Computed values

formula & symmetry & case & theory & frequency at 50% cumulative lattice thermal conductivity for 100 nm grains [1/cm] & frequency at 90% cumulative lattice thermal conductivity for 100 nm grains [1/cm] \\
\hline
RbLaSe2 & R-3m & at 300 K & r2SCAN+rVV10 & 59 & 134 \\
Au$_2$GeNiO$_4$ & P2/m & absolute temperature 600 K & r2SCAN+U & 91 & 272 \\
O$_4$PtTi & I4$_1$md & absolute temperature 600 K & r²SCAN & 90 & 210 \\
dicalcium silicate (Ca$_2$SiO$_4$) & P2$_1$/c & absolute temperature 600 K & r²SCAN & 78 & 299 \\